Computed values

Hg3 Mg3 S4 Se2 (Cm), keeping the Cd3Hg3Se2S4 lattice
functional: hybrid DFT (HSE06)
⟨dNN⟩: 2.546 angstrom
average nearest-neighbor distance at the 4-coordinate Mg site: 2.564 angstrom

Ag1 F2 H1 (P63/mmc), shear strain of +3% between the [1-100] and [0001] directions
functional: DFT (r2SCAN)
⟨dNN⟩: 1.465 angstrom
shortest bond length from H to its first coordination sphere: 1.135 angstrom
longest H–X distance (X = first-shell neighbor): 1.135 angstrom

Cu1 Na4 O2 Rb1 Se1 (P4/mmm), keeping the KNa4CuO2Se lattice
functional: DFT (r2SCAN)
⟨dNN⟩: 2.272 angstrom
average nearest-neighbor distance at the 2-coordinate Rb site: 2.594 angstrom

Al4 As4 Hg1 S1 (R3m), keeping the HgGa4As4S lattice
functional: DFT (r2SCAN)
⟨dNN⟩: 2.425 angstrom
average nearest-neighbor distance at the 4-coordinate Al site: 2.447 angstrom

Ag1 Cu1 F6 (P312), shear strain of +2.4% between the [11-20] and [1-100] directions
functional: hybrid DFT (HSE06)
remark: doubtful: two programs disagree under PBEsol
⟨dNN⟩: 1.906 angstrom
shortest bond length from F to its first coordination sphere: 1.883 angstrom
longest F–X distance (X = first-shell neighbor): 2.065 angstrom

TiPtPd2 (P4/mmm), on the lattice of HfPtPd2
functional: DFT (r2SCAN)
⟨dNN⟩: 2.807 angstrom
average nearest-neighbor distance at the 12-coordinate Ti site: 2.821 angstrom

aluminium, ε = -3.6% along [111], all other strain components zero
functional: DFT (r2SCAN)
⟨dNN⟩: 2.757 angstrom
shortest bond length from Al to its first coordination sphere: 2.757 angstrom
longest Al–X distance (X = first-shell neighbor): 2.824 angstrom

CaCu2As2 (P-3m1), on the lattice of CaMn2As2
functional: DFT (r2SCAN)
⟨dNN⟩: 2.615 angstrom
average nearest-neighbor distance at the 4-coordinate Cu site: 2.517 angstrom

Sr2Ta2O7 (Cmcm), +1.12% shear strain between [100] and [001]
functional: DFT (r2SCAN)
⟨dNN⟩: 2.041 angstrom
shortest bond length from Sr to its first coordination sphere: 2.475 angstrom
longest Sr–X distance (X = first-shell neighbor): 2.856 angstrom

C1 Ge3 (R3m), ε = -2.25% along [11-20], all other strain components zero
functional: DFT (r2SCAN)
⟨dNN⟩: 2.108 angstrom
shortest bond length from C to its first coordination sphere: 1.988 angstrom
longest C–X distance (X = first-shell neighbor): 2.179 angstrom

Cl4 Fr2 Sn1 (I4/mmm), keeping the Fr2GeCl4 lattice
functional: DFT (r2SCAN)
⟨dNN⟩: 2.922 angstrom
average nearest-neighbor distance at the 6-coordinate Sn site: 2.711 angstrom

Al1 As4 N1 Sb4 (I-4), ε = +1% along [110], all other strain components zero
functional: DFT (r2SCAN)
⟨dNN⟩: 2.351 angstrom
shortest bond length from As to its first coordination sphere: 2.454 angstrom
longest As–X distance (X = first-shell neighbor): 2.689 angstrom